rutile-type IrO2, Ga-for-Ir substitution (Ga_Ir), 25% Ga doping, +0.75% biaxial strain in the (001) plane
functional: PBEsol
remark: doubtful: the average over energy may be far from the value at the Fermi level itself, and can even change the other way
N(E) within ~0.4 eV of E_F: 0.456 states/eV per atom

zinc-blende HgTe, (110) face, 6.9 Å thick
functional: MS2
remark: doubtful: it includes the strain energy of another functional's geometry
surface energy γ: 0.18 J m⁻²

GeMg5 (space group R32), (10-10) face, 6.3 Å thick
functional: PBE
surface energy γ: 0.64 J m⁻²

Al2TeSe (space group R3m), sheet, 3 layers
functional: r2SCAN+rVV10
computed VBM–CBM gap: 1.38 eV

GeO4Ti (space group Cmmm), (010) face, 9.6 Å thick
functional: r2SCAN
computed VBM–CBM gap: 1.19 eV

ordered Sn0.5Ge0.5Te (space group Cm), (010) face, 12.9 Å thick
functional: PBEsol
computed lowest direct bandgap: 0.559 eV

Nb6PbSn (space group Pm-3), In-for-Sn substitution (In_Sn), 1 in every 4 substituted
functional: PBE
remark: doubtful
N(E) within ~0.4 eV of E_F: 1.076 states/eV per atom

ZrSnO4 (space group I41/amd), (001) surface, 5.2 Å film
functional: PBEsol
surface energy γ: 2.05 J m⁻²

ordered BiSbS1.5Te1.5 (space group Cm)
functional: PBE+D3(BJ)
average volume per atom: 28.6 Å³ per atom

HfSnO4 (space group Cmmm), (010) surface, 3.4 Å film
functional: PBEsol
workfunction: 5.93 eV

ordered Zr0.5Ti0.5Ge0.5Si1.5 (space group C2)
functional: PBEsol
average volume per atom: 15.5 Å³ per atom

AlAs2Ga2P (space group P3m1), neutral antisite Al on the As sublattice (Al_As) (next to 3 Al and 1 Ga), pure-element reservoirs, 24-atom supercell
functional: PBE
remark: doubtful
defect formation enthalpy ΔH_f: 2.89 eV